Computed values

- rhombohedral GePb$_9$ [R3m, rhombohedral]: hybrid DFT (HSE06) (remark: doubtful) density of states N(E) averaged over approximately E$_F$ ± 0.2 eV 0.234 states/eV per atom
- orthorhombic YTeBr [Pmmn, orthorhombic], (001) in-plane biaxial strain of +2%: r²SCAN+D3(BJ) (remark: without LO-TO splitting) highest phonon wavenumber at q = 0 (without LO–TO splitting) 193 1/cm
- rhombohedral YAgOTe [R$\bar{3}$m, rhombohedral]: DFT (PBEsol) G$_{Hill}$ 36.39 GPa, aggregate Young's modulus Y (VRH) 95.76 GPa, elastic stiffness coefficient c$_{11}$ 116.0 GPa, elastic stiffness coefficient c$_{12}$ 65.01 GPa, elastic stiffness coefficient c$_{13}$ 69.80 GPa, elastic stiffness coefficient c$_{33}$ 144.7 GPa
- monoclinic In$_2$AlPSb$_2$ [Cm, monoclinic], at 4 GPa: PET-OMat-S (machine-learned potential) (remark: without LO-TO splitting) highest phonon wavenumber at q = 0 (without LO–TO splitting) 433 1/cm
- CsBr [P63/mmc], started as wurtzite: hybrid DFT (HSE06) calculated smallest direct gap 5.060 eV [experimental value: CsBr (CsCl type, Pm-3m): band gap = 7.3 eV (mostly low-temperature values)]
- cubic MgO$_2$ (magnesium peroxide) [Pa$\bar{3}$, cubic], (001) in-plane biaxial strain of -3%: r²SCAN+rVV10 strain energy E$_s$ 18.66 meV atom⁻¹, ⟨σ$_∥$⟩ (tension positive) -10.76 GPa
- monoclinic Ba$_2$Y$_2$O$_5$ [C2/m, monoclinic]: MACE-MPA-0 (machine-learned potential) B$_0$ 97 GPa
- NaZr2AsTe2 [R-3m]: DFT (r2SCAN) density of states N(E) averaged over approximately E$_F$ ± 0.2 eV 0.303 states/eV per atom
- hexagonal BaPdP [P$\bar{6}$m2, hexagonal]: AM05 enthalpy of formation -0.93 eV per atom
- orthorhombic Sr$_2$Ru$_4$Si$_3$Ge [Amm2, orthorhombic], at 7.5 GPa: DFT (r2SCAN) frequency of the lowest Γ-point optical mode (negative values denote imaginary frequencies) 128.8 1/cm
- rhombohedral GeSi$_6$C [R3m, rhombohedral], at 10 GPa: DFT-LDA density of states N(E) averaged over approximately E$_F$ ± 0.2 eV 0.089 states/eV per atom
- tetragonal HfMnAu$_4$ [P4/mmm, tetragonal]: DFT (PBEsol) frequency of the lowest Γ-point optical mode (negative values denote imaginary frequencies) 58.47 1/cm